{"formula": "Si dangling bond (backed by three O) with added S near the interface of SiO2 on Si(001)", "case": "3.1 Å into the amorphous SiO2 from interface 1", "xc": "TASK", "remark": "one site in one model; shallow levels aren't counted; a lower structure may be missing", "single stable charge state over the full range of EF in the Si gap [e]": -1}